Simulation summary

HSE predicts that Mg3La3Pt2Pd (space group #189) has a calculated band gap of 0.00 eV. HSE gives a Te dopant on a Bi site (site 1 of 2) in BiAs2S4 (space group #1) (1 out of 4) a calculated largest gap near EF of 1.599 eV and a calculated E_LUMO − E_HOMO of 0.000 eV. LAK predicts that a neutral Sb-on-In antisite (site 1 of 3) in In3Ga4AlSb8 (space group Cm) (48-atom cell) (remark: doubtful: the moment doesn't fit the electron count, so bands are partly filled on this k-mesh) has a total spin moment per cell of 0.844 μB and a maximum local spin moment of 0.149 μB. HSE gives the (010) surface of CdZnO2 (space group Pna21) (10.3 Å film) a calculated band gap of 2.08 eV.